formula & system & method & remark & transition-state destabilisation relative to the clean surface, both energies referenced to the gas (positive = less stable) [eV] \\
\hline
the reaction Ru(C2H5)Cp(CO)2* + H* → Ru(C2H5)(CO)2* + CpH* on Ru(0001) precovered with 10.1 H per nm² & 1.59 nm² cell & RPBE//rev-vdW-DF2 & the layer rearranges into a higher form than its reference, and a lower one may exist; the search may have missed a lower arrangement of the layer; a lower path, on which other bonds change too, may exist; only an estimate, as no saddle converged; the clean surface's cell may differ in width; the clean surface's value is doubtful & 0.69 \\
SiH4(ads) → SiH3(ads) + H(ads) on Mo(110) at an O precoverage of 10.7 nm⁻² & 1.12 nm² cell & optB88-vdW//rev-vdW-DF2 & the same calculation in rev-vdW-DF2 missed its lab check on clean surfaces' barriers; the layer has a lower arrangement that the search missed; it binds differently on the clean surface; the clean surface's value is doubtful & 2.10 \\